## Pt-Cu compound PtCu3 (Pm-3m), +3% strain along [110], no Poisson relaxation
r2SCAN results
minimum optical phonon frequency ω_min at the Γ point (imaginary modes negative): 126.7 1/cm

## Au-Pt-Ga compound Au3PtGa4 (P4/mmm)
optB88-vdW results
remark: doubtful: it includes the strain energy of another functional's geometry
ΔHf: -0.11 eV per atom

## Zr3Se2Te4 (P-3m1)
HSE06+D3(BJ) results
density of states N(E) averaged over approximately EF ± 0.2 eV: 0.210 states/eV per atom

## HgCuSe2 (P3m1)
r2SCAN results
crystal density: 7.210 g/cm3
avg. NN distance rNN: 2.459 Å
a: 4.035 Å
c lattice constant: 13.79 Å
mean Cu-site bond distance (CN = 4): 2.410 Å

## NaCa2SbO (P4/mmm)
PBEsol results
single-crystal elastic constant C13: 24.46 GPa
single-crystal elastic constant C33: 109.7 GPa
single-crystal elastic constant C44: 43.55 GPa
νH: 0.188
vL (polycrystal): 5.518 km s⁻¹
transverse sound velocity vt of the polycrystalline aggregate: 3.422 km s⁻¹

## lanthanum indium copper oxide (LaInCu2O4) (P-3m1)
evGW0@PBEsol results
calculated minimum direct band gap: 1.956 eV

## Sc3NiCu2 (Cmmm), -1.5% biaxial strain in the (001) plane
vdW-DF3-opt2 results
calculated band gap: 0.00 eV

## Zn2Hg2SSeTe2 (Fmm2)
MS2 results
remark: doubtful: it includes the strain energy of another functional's geometry
mixing enthalpy with respect to I-42m Hg4SSeTe2 and I-42m Zn4SSeTe2: 14.55 meV/atom

## CdHg3SeTe3 (Amm2)
PBEsol results
atomic volume: 33.1 Å^3/atom

## Li3AsSe3S (Cm), on the lattice of Li3SbSe3S
rSCAN results
calculated band gap: 1.74 eV

## rhombohedral AlF3
WC results
remark: doubtful: it includes the strain energy of another functional's geometry
ΔHf: -3.56 eV per atom
measured: formation enthalpy -1510.4 kJ/mol (single crystal, 298.15 K, fluorine combustion calorimetry)

## strontium silicide (SrSi2) (P6_3/mmc)
TPSS results
remark: doubtful: it includes the strain energy of another functional's geometry
energy difference ΔE with respect to the I41/amd phase: 40.60 meV/atom

## In4BP5 (R3m)
PBEsol results
incompressibility: 73 GPa

## InGa2Al2N5 (Imm2)
r2SCAN results
calculated band gap: 2.23 eV

## Ti4B2PSe (P-6m2)
PBEsol results
single-crystal elastic constant C33: 302.3 GPa
single-crystal elastic constant C44: 151.4 GPa
νH: 0.247
vL (polycrystal): 7.608 km s⁻¹
transverse sound velocity vt of the polycrystalline aggregate: 4.412 km s⁻¹
elastic Debye temperature θD: 612.7 K

## Mn-Fe-Ni compound Mn3FeNi2 (P4/mmm), biaxial ε∥ = -3%, (110) plane
PBEsol+DMFT results
largest screened d-shell local moment in the paramagnetic phase: 3.463 μ_B
largest instantaneous d-shell magnetic moment: 3.630 μ_B

## LaCuAu2 (I4/mmm)
PBEsol results
ΔHf: -0.38 eV per atom

## CaGaSiN (P4/nmm)
PBEsol results
atomic volume: 16.7 Å^3/atom

## potassium sodium vanadium selenide (KNa2VSe4) (I-42m)
HSE06 results
calculated band gap: 1.92 eV

## niobium molybdenum silicide (NbMo4Si) (Amm2)
PET-OMat-S (machine-learned potential) results
ΔHf: -0.09 eV per atom

## Zr-Re-Rh compound Zr2ReRh (P4/mmm)
GAM results
remark: doubtful
Fermi-surface average of vF: 4.030 10⁵ m/s

## LiBiOSe (P4/nmm), biaxial ε∥ = -2.25%, (001) plane
HSE06 results
calculated minimum direct band gap: 2.403 eV

## MoVRuC (P-3m1)
HSE06 results
density of states N(E) averaged over approximately EF ± 0.2 eV: 0.487 states/eV per atom

## VSTe (R-3m)
rVV10 results
density of states N(E) averaged over approximately EF ± 0.2 eV: 0.839 states/eV per atom
spin polarization near the Fermi level: 75.73 %
Voigt–Reuss–Hill shear modulus: 15.58 GPa
E_VRH: 40.02 GPa
single-crystal elastic constant C11: 68.78 GPa
single-crystal elastic constant C12: 29.94 GPa

## ordered Sn0.25Si0.375Ge0.375 (Pm), ε_[001] = -1%, uniaxial
SevenNet-0 (machine-learned potential) results
remark: without LO-TO splitting
top zone-centre optical mode: 342 1/cm

## B5N4As (Imm2)
r2SCAN results
minimum optical phonon frequency ω_min at the Γ point (imaginary modes negative): 224.9 1/cm

## strontium silver lead sulfide (SrAg2PbS4) (I-42m), ε_[100] = -0.75%, uniaxial
PET-MAD-S 1.6 (machine-learned potential) results
remark: without LO-TO splitting
top zone-centre optical mode: 321 1/cm

## LiPr2Se3H (Immm)
PBEsol results
ΔHf: -1.41 eV per atom

## VRhSb (F-43m)
HSE06 results
net magnetization: 0.53 μB per atom

## Mg-Sn-Bi compound MgSn2Bi2 (Cmc2_1), at the lattice parameters of MgSn2Sb2
r2SCAN results
remark: without LO-TO splitting
top zone-centre optical mode: 189 1/cm

## sodium gadolinium selenide (NaGdSe2) (R-3m)
PBEsol0 results
calculated band gap: 2.93 eV

## Sc-Zr-Ru-Rh compound ScZrRuRh (F-43m)
AM05 results
density of states N(E) averaged over approximately EF ± 0.2 eV: 0.351 states/eV per atom